{"compound": "Zn4STe3", "space_group": "I-42m", "method": "PBEsol", "remark": "doubtful", "mean clamped-ion dielectric constant": 8.483, "mean long-wavelength refractive index": 2.913}
{"compound": "Pb4Hg2S3Se3", "space_group": "C2/m", "method": "LAK", "remark": "doubtful: it includes the strain energy of another functional's geometry", "formation energy from the elements [eV atom⁻¹]": -0.42}
{"compound": "CdPb2Sn2Te5", "space_group": "Imm2", "method": "r²SCAN", "remark": "without LO-TO splitting", "maximum zone-center phonon frequency (no LO-TO splitting) [cm⁻¹]": 121}
{"compound": "RuRh", "space_group": "P4/mmm", "method": "LDA", "cell volume per atom [A^3/atom]": 13.2}
{"compound": "CdSb-type zinc monoarsenide", "system": "uniaxial [010] strain of -0.8%", "method": "HSE06", "calculated direct band gap [eV]": 1.468}
{"compound": "Ga2Al3P5", "space_group": "R3m", "method": "GFN1-xTB (tight binding)", "cell volume per atom [A^3/atom]": 21.8}
{"compound": "BaCaAuAs", "space_group": "F-43m", "method": "PBEsol", "incompressibility [GPa]": 48}
{"compound": "YWN3", "space_group": "R3c", "method": "r²SCAN", "lattice parameter a [Å]": 5.544, "cell length c [Å]": 13.78, "density ρ [g/cm³]": 8.552, "nearest-neighbor distance averaged over all atoms [Å]": 1.971}
{"compound": "RuSi", "space_group": "Pnma", "system": "on the lattice of NiSi", "method": "PBEsol", "density of states within about 0.2 eV of the Fermi energy [states/eV per atom]": 0.653}
{"compound": "In4AlP5", "space_group": "Imm2", "method": "PBEsol", "harmonic mean of the directional hole effective masses [m0]": 0.186, "polycrystalline shear modulus in the Voigt-Reuss-Hill approximation [GPa]": 34.57, "isotropic Young's modulus in the Voigt–Reuss–Hill (VRH) scheme [GPa]": 89.14, "Poisson's ratio from the Hill-averaged bulk and shear moduli": 0.289, "Vickers hardness HV from an empirical formula [GPa]": 5.220, "longitudinal acoustic velocity (polycrystalline average) [km s⁻¹]": 5.156}
{"compound": "Pb2Sn2Se2TeS", "space_group": "Cm", "system": "uniaxial [010] strain of -0.8%", "method": "r²SCAN0", "calculated bandgap [eV]": 1.39}
{"compound": "NbRu3B", "space_group": "Pm-3m", "method": "PBEsol", "lowest q = 0 optical phonon frequency ν_opt (minus sign if imaginary) [cm⁻¹]": 95.11}